MgIn2Ga (I4/mcm) / DFT (r2SCAN) / net spin moment: 0.00 μ_B/atom
Ca2Pd(PO4)2 (C2/m) / DFT (r2SCAN) / net spin moment: 0.00 μ_B/atom
CuGaNi6 (P4/mmm) / DFT (r2SCAN) / net spin moment: 0.37 μ_B/atom
In7Si2 (P21/c) / DFT (r2SCAN) / net spin moment: 0.00 μ_B/atom
K3Ni3O17SiTa3 (P3m1) / DFT (r2SCAN) / net spin moment: 0.00 μ_B/atom
AsBeGaTe (R3m) / hybrid DFT (HSE06) / net spin moment: 0.00 μ_B/atom
BiMoO3 (R3c) / r2SCAN+U / net spin moment: 0.00 μ_B/atom
Fe2MnRu (P4/mmm) / DFT (r2SCAN) / net spin moment: 0.59 μ_B/atom
Ge2Se5 (C2221) / r2SCAN+rVV10 / net spin moment: 0.00 μ_B/atom
O6RuSr3Y (R-3c) / DFT (r2SCAN) (remark: the magnetic order is undecided) / net spin moment: 0.09 μ_B/atom
Bi5V2O12 (C2) / r2SCAN+U / net spin moment: 0.00 μ_B/atom
Mg3PSb (C2/m) / r2SCAN+rVV10 / net spin moment: 0.00 μ_B/atom
TiWC2 (P63/mmc) / DFT (r2SCAN) / net spin moment: 0.00 μ_B/atom
BeS2Zn (R3m) / DFT (r2SCAN) / net spin moment: 0.00 μ_B/atom
CrIr2O7 (P4/nmm) / r2SCAN+rVV10 (remark: the magnetic order is undecided) / net spin moment: 0.00 μ_B/atom
ScFe3C (Pm-3m) / DFT (r2SCAN) (remark: the magnetic order is undecided) / net spin moment: 0.00 μ_B/atom
InO3Ru (P31c) / r2SCAN+rVV10 / net spin moment: 0.00 μ_B/atom
DyNiPtO4 (P4/mmm) / r2SCAN+U (remark: 4f moments left out) / net spin moment: 0.05 μ_B/atom
FeH4KO14P4 (P-1) / r2SCAN+U+rVV10 / net spin moment: 0.00 μ_B/atom
Al6MoTi (P4/mmm) / DFT (r2SCAN) / net spin moment: 0.00 μ_B/atom
F7FeNi2 (P21212) / r2SCAN+U / net spin moment: 0.00 μ_B/atom
GeO3Sr2 (P-1) / DFT (r2SCAN) / net spin moment: 0.00 μ_B/atom
Cs4SnTe4 (I-42m) / r2SCAN+rVV10 / net spin moment: 0.00 μ_B/atom
La3Ta2Zr5 (P4/mmm) / DFT (r2SCAN) / net spin moment: 0.00 μ_B/atom